DFT results

LDA gives HfZr2N4 [Cm] (remark: doubtful: it includes the strain energy of another functional's geometry) an energy of mixing ΔE_mix (reference states: Hf3N4 and Zr3N4, both in space group C2/m) of 2.336 meV/atom.